With one-shot HSE06 on r²SCAN+rVV10 orbitals and geometries, we obtain for a free-standing (010) film of 8 cation layers cut from polar orthorhombic (Pca21) Hf0.5Zr0.5O2 (polar axis c, Hf and Zr in alternate planes, with 2 × (O replaced by 2 F) on each face per 27 Å² cell) (remark: this method missed its lab check; the k-mesh can miss a band edge) an ionisation energy (from the bulk band edge, mean of both faces) of 8.56 eV. With HSE06 on r²SCAN+rVV10 geometries, we obtain for a freestanding (110)-oriented cubic Fm-3m HfO₂ thin film with a thickness of 3 cation layers (clean surface, symmetry-constrained) (remark: not checked against measurements; keeps its phase only while its symmetry is held; the k-mesh can miss a band edge) an ionisation energy (mean of both faces) of 5.04 eV, an electron affinity (mean of both faces) of 1.52 eV and a computed band gap (counting any surface states) of 3.5 eV. With r²SCAN+rVV10, we obtain for a freestanding (111)-oriented cubic Fm-3m ZrO₂ thin film with a thickness of 5 cation layers (surface loading of 2 H₂O for every 45 Å² of each face) (remark: not checked against measurements; the film left that phase as it relaxed, and what it became depends on the search; sensitive to the arrangement of H; the k-mesh can miss a band edge) an ionisation energy (face with the higher vacuum level) of 6.83 eV, an ionisation energy (face with the lower vacuum level) of 6.57 eV, an electron affinity (face with the higher vacuum level) of 2.22 eV, an electron affinity (face with the lower vacuum level) of 1.97 eV and a computed band gap (counting any surface states) of 4.6 eV.